Computed values

LaIrAl3, (100) film, roughly 9 Å in thickness, outermost Al sites occupied by Ge; hybrid DFT (HSE06) (remark: doubtful); N(E) within ~0.2 eV of EF 0.481 states/eV per atom
ordered LaZnSi0.75Ge0.25 in Imm2; DFT (r2SCAN); formation energy per atom -0.74 eV atom⁻¹